Computed values

r2SCAN meta-GGA predicts that monoclinic yttrium arsenate [No. 14] has a mean distance from the Y site to its 6 nearest neighbours of 2.321 Å. HSE06 hybrid DFT gives YGaAl2N4 [C2/m] a mean distance from the Y site to its 6 nearest neighbours of 2.298 Å. r2SCAN meta-GGA gives monoclinic Y6Te2S [No. 12] (remark: doubtful: the cell's symmetry or starting geometry may have kept it from a lower structure) a mean distance from the Y site to its 6 nearest neighbours of 3.297 Å. DFT (PBEsol) gives monoclinic BaSr3Y2O6 [No. 5] a mean distance from the Y site to its 6 nearest neighbours of 2.398 Å. r2SCAN meta-GGA gives monoclinic YInAl2N4 [No. 12] a mean distance from the Y site to its 6 nearest neighbours of 2.351 Å. DFT (PBEsol) gives YAlTa2O8 [P2] a mean distance from the Y site to its 6 nearest neighbours of 2.215 Å.